Computed values

alpha-GeTe
functional: DFT-PBE
energy relative to the rock-salt phase: -18.92 meV atom⁻¹

GeS [F-43m]
functional: MACE-MPA-0 (machine-learned potential)
remark: doubtful: it includes the strain energy of another functional's geometry
energy relative to the rock-salt phase: 254.7 meV atom⁻¹

h-MgO [P63/mmc]
functional: WC
remark: doubtful: it includes the strain energy of another functional's geometry
energy relative to the rock-salt phase: 64.51 meV atom⁻¹